Formula	System	Theory	Remark	Result
gaseous Ru(PF3)4	name: tetrakis(trifluorophosphine)ruthenium	ωB97M-V//ωB97X-D3(BJ)	not checked against measurements	vertical ionization energy 8.51 eV; adiabatic ionization energy 7.39 eV; vertical electron affinity 1.84 eV; adiabatic electron affinity 2.90 eV; anion vertical detachment energy 3.89 eV
gaseous Mo(N2)	name: (dinitrogen)molybdenum	ωB97M-V//ωB97X-D3(BJ)	-	vertical ionization energy 6.85 eV
gaseous IF2	name: iodine difluoride	B2GP-PLYP-D3(BJ)//ωB97X-D3(BJ)	not checked against measurements	vertical ionization energy 11.03 eV; adiabatic ionization energy 9.91 eV; vertical electron affinity 3.41 eV; adiabatic electron affinity 4.02 eV; anion vertical detachment energy 4.12 eV
gaseous SiOF2	name: difluorooxosilicon	r2SCAN-D4//ωB97X-D3(BJ)	this method's mean absolute error is over its lab check's limit	vertical ionization energy 12.06 eV
gaseous NiCpF	name: (cyclopentadienyl)fluoronickel	B2GP-PLYP-D3(BJ)//ωB97X-D3(BJ)	not checked against measurements	vertical ionization energy 9.20 eV; adiabatic ionization energy 8.96 eV; vertical electron affinity 1.58 eV; anion vertical detachment energy 2.46 eV
gaseous SiH3Et	name: ethylsilane	B2GP-PLYP-D3(BJ)//ωB97X-D3(BJ)	not checked against measurements	vertical ionization energy 10.84 eV; adiabatic ionization energy 9.69 eV
gaseous AuCl(PF3)	name: chloro(trifluorophosphine)gold	PBE0-D3(BJ)//ωB97X-D3(BJ)	not checked against measurements	vertical ionization energy 10.29 eV; adiabatic ionization energy 10.15 eV; vertical electron affinity 0.35 eV; adiabatic electron affinity 1.09 eV; anion vertical detachment energy 3.82 eV
gaseous HNiPr2	name: diisopropylamine	ωB97M-V//ωB97X-D3(BJ)	-	vertical ionization energy 8.43 eV; adiabatic ionization energy 7.74 eV
gaseous AlBrI	name: bromoiodoaluminium	PBE0-D3(BJ)//ωB97X-D3(BJ)	not checked against measurements	vertical ionization energy 8.27 eV; vertical electron affinity 1.86 eV; adiabatic electron affinity 2.46 eV; anion vertical detachment energy 2.89 eV
gaseous OsMe3	name: trimethylosmium	r2SCAN-D4//ωB97X-D3(BJ)	not checked against measurements	vertical ionization energy 7.04 eV; adiabatic ionization energy 6.96 eV; vertical electron affinity 0.66 eV; adiabatic electron affinity 0.73 eV; anion vertical detachment energy 0.71 eV
gaseous AlF2(NH2)	name: amidodifluoroaluminium	r2SCAN-D4//ωB97X-D3(BJ)	this method's mean absolute error is over its lab check's limit	vertical ionization energy 10.61 eV
gaseous SnH(SiH3)	name: hydrido(silyl)tin	CCSD(T)//ωB97X-D3(BJ)	not checked against measurements	vertical ionization energy 8.46 eV; adiabatic ionization energy (the cation is rearranged) 7.40 eV; vertical electron affinity 1.49 eV; adiabatic electron affinity 1.59 eV; anion vertical detachment energy 1.64 eV